Calculated properties

Within r²SCAN, Ga2 Hf2 Pd1 (space group P4/mbm, tetragonal) is found to have a bare Drude plasma energy of 2.81 eV, a smallest eigenvalue of the unscreened plasma frequency tensor of 2.39 eV, a lowest plasmon energy of 15.00 eV, a solar energy absorption of an opaque layer of 49 %, a T_vis of a 10 nm film of 22 % and a hyperbolic bandwidth of 0.00 eV.

Within r²SCAN, GaHf5S8 (space group C2/m) is found to have a bare Drude plasma energy of 2.31 eV, a smallest eigenvalue of the unscreened plasma frequency tensor of 1.31 eV, a lowest plasmon energy of 20.20 eV, a solar energy absorption of an opaque layer of 61 %, a T_vis of a 10 nm film of 64 % and a hyperbolic bandwidth of 0.00 eV.

Cr1 Mo3 Ta4 (space group P4/mmm, tetragonal) was studied in r²SCAN, where its bare Drude plasma energy equals 6.71 eV, its smallest eigenvalue of the unscreened plasma frequency tensor equals 5.72 eV, its lowest plasmon energy equals 14.97 eV, its plasmonic figure of merit −ε′/ε″ at 633 nm equals 0.03, its solar energy absorption of an opaque layer equals 35 % and its T_vis of a 10 nm film equals 24 %.

Within r²SCAN, Bi2 Ir1 Zr6 (space group P6̄2m, hexagonal) is found to have a bare Drude plasma energy of 3.31 eV, a smallest eigenvalue of the unscreened plasma frequency tensor of 2.02 eV, a lowest plasmon energy of 16.29 eV, a solar energy absorption of an opaque layer of 45 %, a T_vis of a 10 nm film of 23 % and a hyperbolic bandwidth of 0.00 eV.

Within r²SCAN, Au2 In3 Pd1 Y3 (space group P6̄2m, hexagonal) is found to have a bare Drude plasma energy of 3.78 eV, a smallest eigenvalue of the unscreened plasma frequency tensor of 2.62 eV, a lowest plasmon energy of 11.05 eV, a solar energy absorption of an opaque layer of 45 %, a T_vis of a 10 nm film of 24 % and a hyperbolic bandwidth of 0.18 eV.

Within r²SCAN, NiZnGa (space group Amm2) is found to have a bare Drude plasma energy of 6.26 eV, a smallest eigenvalue of the unscreened plasma frequency tensor of 5.23 eV, a lowest plasmon energy of 14.06 eV, a plasmonic figure of merit −ε′/ε″ at 633 nm of 0.27, a solar energy absorption of an opaque layer of 39 % and a T_vis of a 10 nm film of 45 %.

Within r²SCAN, Mg8Pd2Ag (space group C2/m) is found to have a bare Drude plasma energy of 6.40 eV, a smallest eigenvalue of the unscreened plasma frequency tensor of 5.62 eV, a lowest plasmon energy of 11.46 eV, a plasmonic figure of merit −ε′/ε″ at 633 nm of 0.59, a solar energy absorption of an opaque layer of 24 % and a T_vis of a 10 nm film of 21 %.

Ge1 S3 Sc8 Se4 (space group R3̄m, rhombohedral) was studied in r²SCAN, where its bare Drude plasma energy equals 3.71 eV, its smallest eigenvalue of the unscreened plasma frequency tensor equals 2.88 eV, its lowest plasmon energy equals 18.63 eV, its solar energy absorption of an opaque layer equals 51 %, its T_vis of a 10 nm film equals 54 % and its hyperbolic bandwidth equals 0.14 eV.

Ca1 Pd1 Si2 (space group Immm, orthorhombic) was studied in r²SCAN, where its bare Drude plasma energy equals 3.51 eV, its smallest eigenvalue of the unscreened plasma frequency tensor equals 2.15 eV, its lowest plasmon energy equals 15.08 eV, its solar energy absorption of an opaque layer equals 45 %, its T_vis of a 10 nm film equals 29 % and its hyperbolic bandwidth equals 0.00 eV.

Al4 Au1 La2 Pd3 (space group P4̄m2, tetragonal) was studied in r²SCAN, where its bare Drude plasma energy equals 4.36 eV, its smallest eigenvalue of the unscreened plasma frequency tensor equals 3.12 eV, its lowest plasmon energy equals 12.27 eV, its plasmonic figure of merit −ε′/ε″ at 633 nm equals 0.71, its solar energy absorption of an opaque layer equals 34 % and its T_vis of a 10 nm film equals 36 %.

P1 Si2 V5 (space group I4/mcm, tetragonal) was studied in r²SCAN, where its bare Drude plasma energy equals 3.90 eV, its lowest plasmon energy equals 21.06 eV, its solar energy absorption of an opaque layer equals 41 %, its T_vis of a 10 nm film equals 22 %, its hyperbolic bandwidth equals 0.00 eV and its interband ε2 averaged over 800–2500 nm equals 39.

Au1 Ca1 Mg3 (space group P2₁/m, monoclinic) was studied in r²SCAN, where its bare Drude plasma energy equals 4.82 eV, its smallest eigenvalue of the unscreened plasma frequency tensor equals 4.13 eV, its lowest plasmon energy equals 9.59 eV, its plasmonic figure of merit −ε′/ε″ at 633 nm equals 1.1, its solar energy absorption of an opaque layer equals 23 % and its T_vis of a 10 nm film equals 31 %.

Bi2 In2 Se5 (space group P3̄m1, trigonal) was studied in r²SCAN+rVV10, where its bare Drude plasma energy equals 1.52 eV, its smallest eigenvalue of the unscreened plasma frequency tensor equals 0.99 eV, its lowest plasmon energy equals 15.47 eV, its solar energy absorption of an opaque layer equals 53 %, its T_vis of a 10 nm film equals 21 % and its hyperbolic bandwidth equals 0.00 eV.

Within r²SCAN, Ca2 Ni7 P3 Sc1 (space group I4̄m2, tetragonal) is found to have a bare Drude plasma energy of 2.70 eV, a smallest eigenvalue of the unscreened plasma frequency tensor of 1.10 eV, a lowest plasmon energy of 16.13 eV, a plasmonic figure of merit −ε′/ε″ at 633 nm of 0.22, a solar energy absorption of an opaque layer of 44 % and a T_vis of a 10 nm film of 30 %.

Al1 B1 La2 Pt6 (space group I4mm, tetragonal) was studied in r²SCAN, where its bare Drude plasma energy equals 3.48 eV, its lowest plasmon energy equals 12.28 eV, its plasmonic figure of merit −ε′/ε″ at 633 nm equals 0.21, its solar energy absorption of an opaque layer equals 41 %, its T_vis of a 10 nm film equals 21 % and its hyperbolic bandwidth equals 0.00 eV.

Within r²SCAN, Er1 Si1 Ti1 (space group P4/nmm, tetragonal) is found to have a bare Drude plasma energy of 2.83 eV, a smallest eigenvalue of the unscreened plasma frequency tensor of 1.75 eV, a lowest plasmon energy of 15.73 eV, a solar energy absorption of an opaque layer of 51 %, a T_vis of a 10 nm film of 24 % and a hyperbolic bandwidth of 0.00 eV.

Within r²SCAN+rVV10, Ba1 Sb3 Zn3 (space group P6₃/m, hexagonal) is found to have a bare Drude plasma energy of 2.24 eV, a smallest eigenvalue of the unscreened plasma frequency tensor of 2.06 eV, a lowest plasmon energy of 11.90 eV, a solar energy absorption of an opaque layer of 64 %, a T_vis of a 10 nm film of 46 % and a hyperbolic bandwidth of 0.00 eV.

Within r²SCAN+rVV10, Al2 Ba2 La1 P4 (space group C2/m, monoclinic) is found to have a bare Drude plasma energy of 2.35 eV, a smallest eigenvalue of the unscreened plasma frequency tensor of 1.36 eV, a lowest plasmon energy of 12.50 eV, a solar energy absorption of an opaque layer of 69 %, a T_vis of a 10 nm film of 56 % and a hyperbolic bandwidth of 0.00 eV.

Within r²SCAN, CaPtGa2 (space group Cmcm) is found to have a bare Drude plasma energy of 5.32 eV, a smallest eigenvalue of the unscreened plasma frequency tensor of 4.22 eV, a lowest plasmon energy of 13.59 eV, a plasmonic figure of merit −ε′/ε″ at 633 nm of 0.13, a solar energy absorption of an opaque layer of 40 % and a T_vis of a 10 nm film of 30 %.

Within r²SCAN, Au1 Pd9 Ta2 (space group P4/mmm, tetragonal) is found to have a bare Drude plasma energy of 3.03 eV, a smallest eigenvalue of the unscreened plasma frequency tensor of 2.01 eV, a lowest plasmon energy of 9.05 eV, a solar energy absorption of an opaque layer of 40 %, a T_vis of a 10 nm film of 11 % and a hyperbolic bandwidth of 0.00 eV.

Within r²SCAN, DyMn12 (space group I-4m2) is found to have a bare Drude plasma energy of 1.24 eV, a smallest eigenvalue of the unscreened plasma frequency tensor of 0.86 eV, a lowest plasmon energy of 13.32 eV, a solar energy absorption of an opaque layer of 47 %, a T_vis of a 10 nm film of 28 % and a hyperbolic bandwidth of 0.00 eV.

In1 Ir8 Y3 (space group R3m, rhombohedral) was studied in r²SCAN, where its bare Drude plasma energy equals 2.88 eV, its lowest plasmon energy equals 14.35 eV, its plasmonic figure of merit −ε′/ε″ at 633 nm equals 0.32, its solar energy absorption of an opaque layer equals 34 %, its T_vis of a 10 nm film equals 14 % and its hyperbolic bandwidth equals 0.00 eV.

Pt6 Sn1 Y1 (space group P4/mmm, tetragonal) was studied in r²SCAN, where its bare Drude plasma energy equals 3.81 eV, its smallest eigenvalue of the unscreened plasma frequency tensor equals 3.72 eV, its lowest plasmon energy equals 13.21 eV, its solar energy absorption of an opaque layer equals 43 %, its T_vis of a 10 nm film equals 16 % and its hyperbolic bandwidth equals 0.00 eV.

Ca1 Ni4 P2 Sb1 (space group P4/mmm, tetragonal) was studied in r²SCAN, where its bare Drude plasma energy equals 4.54 eV, its smallest eigenvalue of the unscreened plasma frequency tensor equals 4.49 eV, its lowest plasmon energy equals 17.50 eV, its solar energy absorption of an opaque layer equals 45 %, its T_vis of a 10 nm film equals 38 % and its hyperbolic bandwidth equals 0.00 eV.